With CCSD(T)//ωB97X-D3(BJ), we obtain for the gas-phase ion-pair formation e⁻ + GeMe2(NMe2) → GeMe(NMe2)⁺ + CH3⁻ + e⁻ (remark: not checked against measurements) a thermodynamic energy threshold E_thr at 0 K of 9.25 eV.

With PBE0-D3(BJ)//ωB97X-D3(BJ), we obtain for the gas-phase dissociative electron attachment e⁻ + TeH(OtBu) → Te(OtBu) + H⁻ (remark: not checked against measurements) a thermodynamic energy threshold E_thr at 0 K of 1.94 eV.

With r²SCAN-D4//ωB97X-D3(BJ), we obtain for the gas-phase dissociative electron attachment e⁻ + Cr(CO)5(NCMe) → Cr(CO)4(NCMe)⁻ (rearranged) + CO (NCMe: acetonitrile) (remark: not checked against measurements; the double hybrid and the other functionals disagree) a thermodynamic energy threshold E_thr at 0 K of 0.14 eV.

Calculations on the gas-phase ion-pair formation e⁻ + TeCl(OtBu) → Te(OtBu)⁺ + Cl⁻ + e⁻ with CCSD(T)//ωB97X-D3(BJ) (remark: not checked against measurements) yield a thermodynamic energy threshold E_thr at 0 K of 7.13 eV.